DFT results

DFT-r2SCAN gives PdPt2Si [No. 63] a shear modulus of 41 GPa and a Young's modulus of 117 GPa. DFT-r2SCAN predicts that D019 Co3Pt [P63/mmc] has a shear modulus of 97 GPa and a Young's modulus of 256 GPa. r2SCAN+U+rVV10 gives Pt3CoO6 [No. 65] a shear modulus of 81 GPa and a Young's modulus of 218 GPa. r2SCAN+U+rVV10 gives cobalt(II) metaphosphate [No. 15] a shear modulus of 42 GPa and a Young's modulus of 106 GPa. DFT-r2SCAN gives MnSi31B16P16 [No. 5] a shear modulus of 95 GPa and a Young's modulus of 227 GPa. r2SCAN+rVV10 predicts that In5As3S3 [No. 25] has a shear modulus of 15 GPa and a Young's modulus of 39 GPa. r2SCAN+rVV10 predicts that Zr3O2 [No. 166] has a shear modulus of 62 GPa and a Young's modulus of 168 GPa. DFT-PBEsol predicts that Ga4TiC4 [No. 164] has a shear modulus of 108 GPa and a Young's modulus of 267 GPa. r2SCAN+rVV10 predicts that CdAs2 [I4122] has a shear modulus of 22 GPa and a Young's modulus of 57 GPa. r2SCAN+D4 gives LiC6O5N2H5 [No. 11] a shear modulus of 13 GPa and a Young's modulus of 35 GPa. r2SCAN+rVV10 gives CdCs2S2 [No. 72] a shear modulus of 5 GPa and a Young's modulus of 15 GPa. r2SCAN+U predicts that CaZn(CO3)2 [R-3] has a shear modulus of 42 GPa and a Young's modulus of 111 GPa. r2SCAN+rVV10 predicts that AgGe2Te3 [No. 71] has a shear modulus of 27 GPa and a Young's modulus of 70 GPa. DFT-r2SCAN predicts that TaTl3S4 [No. 217] has a shear modulus of 6 GPa and a Young's modulus of 17 GPa. r2SCAN+U+rVV10 predicts that CrMn2SbO6 [No. 146] has a shear modulus of 61 GPa and a Young's modulus of 164 GPa. r2SCAN+U gives TiCrSbO6 [No. 102] a shear modulus of 115 GPa and a Young's modulus of 294 GPa. DFT-r2SCAN gives Ti2Zn3 [P4/m] a shear modulus of 48 GPa and a Young's modulus of 126 GPa. DFT-r2SCAN predicts that Sr2Zr3O8 [C2/m] has a shear modulus of 49 GPa and a Young's modulus of 129 GPa. DFT-r2SCAN predicts that In6Ba4O13 [No. 45] has a shear modulus of 50 GPa and a Young's modulus of 132 GPa. DFT-r2SCAN gives IrW5Ta6 [No. 71] a shear modulus of 112 GPa and a Young's modulus of 295 GPa. DFT-PBEsol predicts that InCu6Ge [No. 25] has a shear modulus of 47 GPa and a Young's modulus of 127 GPa. DFT-r2SCAN gives MoCoB [Pnma] a shear modulus of 195 GPa and a Young's modulus of 489 GPa. DFT-r2SCAN gives Cu3TlSe2 [No. 12] a shear modulus of 16 GPa and a Young's modulus of 44 GPa. DFT-PBEsol predicts that Nb6TaSb [No. 200] has a shear modulus of 88 GPa and a Young's modulus of 228 GPa.